cubic CuBe (space group Pm-3m) was studied in r2SCAN meta-GGA, where its Bader charge of Cu (on the site beside 8 Be and 6 Cu) equals -1.41 e and its Bader charge of Be (on the site beside 8 Cu and 6 Be) equals 1.41 e.

Cl at the O position paired with Cl at the O position in cubic cuprous oxide (space group Pn-3m) (charge 0) was studied in r2SCAN meta-GGA, where its Bader charge of Cu (mean over 3 atoms 4.0 Å from the defect's centre) equals 0.57 e, its Bader charge of Cu (one atom 4.6 Å from the defect's centre) equals 0.23 e, its Bader charge of O (one atom 4.6 Å from the defect's centre) equals -1.10 e, its Bader charge of Cu (mean over 2 atoms 4.8 Å from the defect's centre) equals 0.59 e and its Bader charge of Cu (mean over 2 atoms 5.5 Å from the defect's centre) equals 0.56 e.

Within r2SCAN on r2SCAN+rVV10 geometries, a surface Cu atom (bonded to 9 Cu, and to C and Co of the adsorbate; 0.1 Å above the adsorbate-free surface's top heavy atom; one of 2 alike) beside intact adsorbed Co(CO)3(NO) on bare Cu(111) (coverage 1.14 per nm²) is found to have a Bader charge of Cu (ground state) of 0.06 e, a Bader charge of Cu (with the core hole, counting its charge) of 0.56 e and a range of the initial-state Cu 2p3/2 shifts over the like atoms (highest less lowest) of 0.32 eV.